Computed values

With harmonic transition-state theory on RPBE//rev-vdW-DF2, we obtain for the reaction Al(CH3CH(CH2)CH3)(CH3CH(CH3)O)* → Al(CH3CH(CH3)O)* + CH3CH(CH2)CH3* on Al-terminated Al3Ti(110) a 200 °C forward rate constant, log10(k/s⁻¹) of 2.8, a 300 °C forward rate constant, log10(k/s⁻¹) of 4.6, a 400 °C forward rate constant, log10(k/s⁻¹) of 5.8 and a log10 of the reverse reaction rate per site in s⁻¹ at unit coverages and 300 °C of 9.1.
With harmonic transition-state theory on r2SCAN+rVV10//rev-vdW-DF2, we obtain for the reaction Ti(N(CH3)2)2* + H* → Ti(N(CH3)2)* + HN(CH3)2* on Al-terminated γ-TiAl(110) (remark: the same calculation in rev-vdW-DF2 missed its lab check on barriers; the energy of spin polarization is rev-vdW-DF2's; the saddle is only one stage's, and another may be higher; DFT didn't follow the whole path; the slab's lower magnetic state isn't used) a log10 of the forward rate constant in s⁻¹ at 200 °C, per site at unit coverages of -5.5, a log10 of the forward rate constant in s⁻¹ at 300 °C, per site at unit coverages of -2.1, a log10 of the forward rate constant in s⁻¹ at 400 °C, per site at unit coverages of 0.3 and a log10 of the reverse reaction rate per site in s⁻¹ at unit coverages and 300 °C of 9.5.
Calculations on the decomposition of N2H4* to NH2NH* + H* over Mo(110) in the presence of coadsorbed cyclopentadienyl (Cp) at 2.3 nm⁻² (simulation cell of 1.75 nm² in the surface plane) with harmonic transition-state theory on rev-vdW-DF2 (remark: this method missed its lab check on clean surfaces' barriers; the barrier may be too high, as the path starts above the reactants' lowest state) yield a 200 °C forward rate constant, log10(k/s⁻¹) of 8.2, a 300 °C forward rate constant, log10(k/s⁻¹) of 9.0, a 400 °C forward rate constant, log10(k/s⁻¹) of 9.5 and a log10 of the reverse reaction rate per site in s⁻¹ at unit coverages and 300 °C of -4.3.
With harmonic transition-state theory on RPBE//rev-vdW-DF2, we obtain for the reaction SiH3I* → SiH3* + I* on Si-terminated C49-TiSi2(021) (axes a < c < b) (remark: it probably has a faster way to split; the saddle is mainly another motion than the bond's breaking; further bonds break past the saddle; the reactant is unbound in this method, so this means little) a 200 °C forward rate constant, log10(k/s⁻¹) of 12.0, a 300 °C forward rate constant, log10(k/s⁻¹) of 12.0 and a 400 °C forward rate constant, log10(k/s⁻¹) of 12.1.